According to SCAN+rVV10, Be$_\text{Ga}$ (site 2 of 3) in Ga$_{6}$InAs$_{7}$ in Imm2 (1 in every 12 substituted) (remark: doubtful: it includes the strain energy of another functional's geometry) has a substitutional energy of 0.57 eV.

According to r2SCAN, K4ZnSb2 in R-3m has an average volume per atom of 42.8 Å³ per atom.